Calculated properties

Crystal	Space group	Case	expt.	Functional	Remark	Result
PbGe2SSe2	Imm2	at 2 GPa	-	AK13	-	E_onset (α = 10 μm⁻¹) 1.496 eV; reflectivity R(λ = 589 nm) 47.65 %; index of refraction at 589 nm 4.817; imaginary part of the refractive index at 589 nm 1.724; index of refraction at 193 nm 0.892; imaginary part of the refractive index at 193 nm 1.861
monoclinic O3SbSr	C2/m, No. 12	-	-	mBJ	-	median optical transition energy 6.789 eV
monoclinic Ba3O6Sr2Zn	C2, No. 5	-	-	rigid-ion Morse (force field)	-	Hill shear modulus 33.09 GPa; Young's modulus (Voigt–Reuss–Hill average) 84.61 GPa; isotropic Poisson ratio (VRH) 0.279; longitudinal wave speed cL in a polycrystal 4.320 km/s; transverse sound velocity vt of the polycrystalline aggregate 2.393 km/s; θD^el 303.2 K
orthorhombic CoNbNi2Si5	Imm2, No. 44	-	-	LDA	-	electronic density of states near the Fermi level (within about 0.2 eV) 0.341 states/eV per atom
orthorhombic BGa5P4Sb2	Pmm2, No. 25	-	-	TM	doubtful: it includes the strain energy of another functional's geometry	formation enthalpy -0.1 eV per atom
trigonal Ge6PbSi5	P3m1, No. 156	-	-	PBEsol	-	mean atomic volume 23 Å³/atom
trigonal AuBi4CuIn2	P3m1, No. 156	-	-	BLYP	doubtful	electronic density of states near the Fermi level (within about 0.2 eV) 0.499 states/eV per atom
orthorhombic NO2ScSi	Imma, No. 74	-	-	HSE06	-	mean atomic volume 9 Å³/atom
rhombohedral Hg2Mg4Pd	R-3m, No. 166	-	-	BEEF-vdW	-	electronic density of states near the Fermi level (within about 0.2 eV) 0.320 states/eV per atom; Hill shear modulus 19.62 GPa; Young's modulus (Voigt–Reuss–Hill average) 51.70 GPa; C11 81.27 GPa; C12 36.24 GPa; C13 24.41 GPa
CuAl2S3I	Cm	-	-	r²SCAN	-	mean atomic volume 22 Å³/atom
Ti2FeCu	P4/mmm	-	-	AM05	-	mean atomic volume 13 Å³/atom
YAuO2	P63/mmc	-1.5% uniaxial strain along [11-20]	-	PBEsol	-	softest optical mode frequency at q = 0 (negative if unstable) 23.75 cm⁻¹; mean clamped-ion dielectric constant 5.743; direction-averaged n(0) 2.396
α-CF4	C2/c, No. 15	at 1 GPa	-	DD-r²SCANH	-	calculated direct band gap 17.35 eV
orthorhombic PtRu4	Immm, No. 71	-	-	PBEsol	-	mean atomic volume 14 Å³/atom
HfMoSeTe3	P-6m2	-	-	r²SCAN+rVV10	-	theoretical density 7.615 g/cm^3; mean distance to the closest neighbouring atom 2.756 Å; lattice constant a 3.659 Å; c 27.69 Å; average of the 6 shortest interatomic distances from the Hf site 2.766 Å
gamma-SeO2	Pmc21	-	SeO2 (downeyite, P42/mbc): density 4.161 g/cm³ (X-ray)	r²SCAN+D3(BJ)	-	lattice constant a 5.083 Å; b 4.494 Å; c 14.69 Å; theoretical density 4.392 g/cm^3; mean distance to the closest neighbouring atom 1.691 Å; smallest first-neighbour distance of oxygen 1.631 Å
monoclinic ordered MnSi0.5Ge0.5	P21, No. 4	-0.8% (001) biaxial strain	-	r²SCAN	doubtful	strain energy 1.665 meV atom⁻¹; mean in-plane stress (negative in compression) -2.601 GPa
monoclinic FeIr4	C2/m, No. 12	-1% (001) biaxial strain	-	PBEsol+DMFT	-	calculated Eg 0.0 eV
orthorhombic Co2Cr	Cmcm, No. 63	-	-	r²SCAN	-	calculated Eg 0.0 eV
tetragonal CoRuSc4	I422, No. 97	at 4 GPa	-	r²SCAN	-	C33 195.1 GPa; C44 10.87 GPa; isotropic Poisson ratio (VRH) 0.391; longitudinal wave speed cL in a polycrystal 5.330 km/s; transverse sound velocity vt of the polycrystalline aggregate 2.257 km/s; θD^el 287.5 K
hexagonal LiTaTe2	P63/mmc, No. 194	-	-	HSE06	-	mean atomic volume 22 Å³/atom
tetragonal Au3Y4Zn	P4/mmm, No. 123	-2% (001) biaxial strain	-	PBEsol	-	mean atomic volume 22 Å³/atom
trigonal Gd2InPd6	P-3m1, No. 164	uniaxial strain ε = -1.5% along [0001]	-	r²SCAN	doubtful	electronic density of states near the Fermi level (within about 0.2 eV) 0.354 states/eV per atom
triclinic C11H20N2O3	P1, No. 1	at 2 GPa	-	r²SCAN+D3(BJ)	doubtful	harmonic mean of the directional hole effective masses 4.251 m_0
trigonal S2SnTaTe2	P3m1, No. 156	-	-	vdW-DF2	doubtful: this method may have relaxed the cell to another structure than the given one	formation enthalpy -0.4 eV per atom
orthorhombic C2CuV5	Immm, No. 71	-	-	BEEF-vdW	-	calculated Eg 0.0 eV
YAgSn	P63mc	-	-	BLYP	-	electronic density of states near the Fermi level (within about 0.2 eV) 0.166 states/eV per atom
tetragonal AgHf4In3	I4/mmm, No. 139	-	-	r²SCAN	-	formation enthalpy -0.2 eV per atom
rhombohedral InMn2Pd4Sn	R-3m, No. 166	spin-paired calculation	-	BEEF-vdW	-	electronic density of states near the Fermi level (within about 0.4 eV) 1.983 states/eV per atom; total energy relative to the ferromagnetically initialized calculation 2138 meV per Mn atom
rhombohedral Ag2Ga3Zn3	R32, No. 155	-	-	r²SCAN	-	bulk modulus B 89 GPa
trigonal CrSe4Te2W2	P3m1, No. 156	-0.75% (0001) biaxial strain	-	rev-vdW-DF2	-	strain energy 1.592 meV atom⁻¹; mean in-plane stress (negative in compression) -1.491 GPa
tetragonal Cu9GaSc2	P4/mmm, No. 123	-	-	PBEsol	-	C33 149.3 GPa; C44 75.54 GPa; isotropic Poisson ratio (VRH) 0.346; longitudinal wave speed cL in a polycrystal 4.940 km/s; transverse sound velocity vt of the polycrystalline aggregate 2.397 km/s; θD^el 338.9 K